Computed values

Crystal & Symmetry & System & Method & Calculated E$_g$ [eV] \\
\hline
CdPb$_5$S$_2$Se$_4$ & P1, triclinic & same cell size and shape as CdHg$_5$S$_2$Se$_4$ & mBJ & 0.8 \\